DFT results

compound; case; theory; remark; energy cost of removal at the easiest site found, with any ligands abstracted from the surface [eV]
initially clean Si(100)-p(2×2) with buckled dimers after adsorption of 10.2 Cl atoms per nm²; removal of one surface atom as SiCl2(g), in-plane supercell area: 1.18 nm2; rev-vdW-DF2//r2SCAN+rVV10; "not checked against measurements; a rebuilt layer, which a real surface needn't reach; an upper bound"; 1.57
Cu(111) surface carrying 6.1 adsorbed chlorine atoms per nm², with no termination before adsorption; removal of one surface atom as Cu(g), in-plane supercell area: 0.66 nm2; RPBE//r2SCAN+rVV10; "not checked against measurements; an upper bound"; 3.23